Calculated properties

DFT-r2SCAN gives Al6Zn (Cmcm) a NN Zn–Al separation of 2.51 Å and a first-neighbor distance r(Al–Al) of 2.69 Å.
r²SCAN+rVV10 predicts that Ba3Bi2Sb4 (C2/m) has a first-neighbor distance r(Sb–Sb) of 2.93 Å, a NN Bi–Sb separation of 3.05 Å and a NN Ba–Sb separation of 3.59 Å.
DFT-r2SCAN gives Cu2Gd2O2SSe (P4mm) a NN Gd–O separation of 2.26 Å, a NN Cu–S separation of 2.36 Å and a NN Cu–Se separation of 2.53 Å.
r²SCAN+U+rVV10 predicts that Br12MoS2 (C2/m) has a NN S–Br separation of 2.23 Å and a NN Mo–Br separation of 2.54 Å.
DFT-r2SCAN predicts that Cu2Ga5Ti5 (C2/m) has a NN Cu–Ga separation of 2.39 Å, a first-neighbor distance r(Ga–Ga) of 2.61 Å, a NN Ti–Ga separation of 2.68 Å and a NN Ti–Cu separation of 2.73 Å.
DFT-r2SCAN predicts that BaHfNiS3 (P2_1/m) has a NN Ni–S separation of 2.23 Å, a NN Hf–S separation of 2.45 Å and a NN Ba–S separation of 3.11 Å.
r²SCAN+rVV10 gives Fr2InKSb2 (Ibam) a NN In–Sb separation of 2.93 Å, a NN K–Sb separation of 3.46 Å and a NN Fr–Sb separation of 3.86 Å.
DFT-r2SCAN gives BaGe2Zn2 (I4/mmm) a first-neighbor distance r(Ge–Ge) of 2.59 Å, a NN Zn–Ge separation of 2.63 Å and a NN Ba–Zn separation of 3.46 Å.
DFT-r2SCAN predicts that MgCoSb (P4/nmm) has a NN Co–Sb separation of 2.58 Å and a NN Mg–Co separation of 2.72 Å.
DFT-r2SCAN gives Ba2ReO3N (Cmcm) a NN Re–N separation of 1.87 Å, a NN Re–O separation of 2.08 Å and a NN Ba–O separation of 2.73 Å.
r²SCAN+U+rVV10 gives Na6CoBr6Cl2 (R-3m) a NN Co–Br separation of 2.64 Å and a NN Na–Cl separation of 2.87 Å.
DFT-r2SCAN predicts that SrMg3Si3 (Cmcm) has a first-neighbor distance r(Si–Si) of 2.37 Å, a NN Mg–Si separation of 2.71 Å and a NN Sr–Si separation of 3.17 Å.